Computed values

crystal; space group; functional; mean atomic volume [Å3/atom]
RaHCl3; P21/c; r²SCAN+rVV10; 27.2